DFT results

crystal, space group, system, theory, remark, result
GaNiCo8W2, "P3m1, #156", -, PBEsol+DMFT, -, max. long-lived d moment (PM state) 0.683 Bohr magnetons; largest instantaneous d-shell magnetic moment 1.549 Bohr magnetons; quasiparticle mass enhancement factor m*/m_b 1.608
NbMoSnC, P-3m1, -, PBEsol+DMFT, -, max. long-lived d moment (PM state) 0.107 Bohr magnetons; largest instantaneous d-shell magnetic moment 1.755 Bohr magnetons; quasiparticle mass enhancement factor m*/m_b 1.097
Pd3In, Fm-3m, on the lattice of Pd3Al, PBEsol+DMFT, -, max. long-lived d moment (PM state) 0.010 Bohr magnetons; largest instantaneous d-shell magnetic moment 0.674 Bohr magnetons; quasiparticle mass enhancement factor m*/m_b 1.030
Co2RhInC, "P4/mmm, #123", with the lattice vectors of MgRhCo2C, PBEsol+DMFT, -, max. long-lived d moment (PM state) 0.269 Bohr magnetons; largest instantaneous d-shell magnetic moment 1.442 Bohr magnetons; quasiparticle mass enhancement factor m*/m_b 1.605
Cu2CaO3, "Cmmm, #65", -, PBEsol+DMFT, -, max. long-lived d moment (PM state) 0.788 Bohr magnetons; largest instantaneous d-shell magnetic moment 0.918 Bohr magnetons
Sc2MnCuC, P4/mmm, -, PBEsol+DMFT, not the ground state, max. long-lived d moment (PM state) 1.593 Bohr magnetons; largest instantaneous d-shell magnetic moment 2.378 Bohr magnetons; quasiparticle mass enhancement factor m*/m_b 2.494
MnPtCo2, "Pmmm, #47", -, PBEsol+DMFT, not the ground state, max. long-lived d moment (PM state) 2.145 Bohr magnetons; largest instantaneous d-shell magnetic moment 2.825 Bohr magnetons
GaZnTiZr, "I-4m2, #119", -2.4% (001) biaxial strain, PBEsol+DMFT, -, max. long-lived d moment (PM state) 0.294 Bohr magnetons; largest instantaneous d-shell magnetic moment 1.676 Bohr magnetons; quasiparticle mass enhancement factor m*/m_b 1.178
MnNi3, I4/mmm, -, PBEsol+DMFT, -, max. long-lived d moment (PM state) 3.431 Bohr magnetons; largest instantaneous d-shell magnetic moment 3.612 Bohr magnetons
Nb2Hf2C3, "C2/m, #12", -, PBEsol+DMFT, -, max. long-lived d moment (PM state) 0.069 Bohr magnetons; largest instantaneous d-shell magnetic moment 1.671 Bohr magnetons; quasiparticle mass enhancement factor m*/m_b 1.052
CaLaNi4Ge4, P4/mmm, -, PBEsol+DMFT, -, max. long-lived d moment (PM state) 0.085 Bohr magnetons; largest instantaneous d-shell magnetic moment 0.985 Bohr magnetons; quasiparticle mass enhancement factor m*/m_b 1.214
Al6Co6Ti, "Immm, #71", +1% (001) biaxial strain, PBEsol+DMFT, -, max. long-lived d moment (PM state) 0.433 Bohr magnetons; largest instantaneous d-shell magnetic moment 1.686 Bohr magnetons; quasiparticle mass enhancement factor m*/m_b 1.590